Simulation summary

Crystal; Symmetry; Method; Calculated band gap [eV]
KInBrCl; P4mm; HSE; 2.05
gamma-FeO(OH); Cmc21; r2SCAN+U+rVV10; 2.30